Simulation summary

We ran DFT-PBEsol on a (101)-oriented surface of Mo5NbTa4 [P4/mmm] (9.4 Å film) and found that its density of states within about 0.2 eV of the Fermi energy is 0.884 states/eV per atom.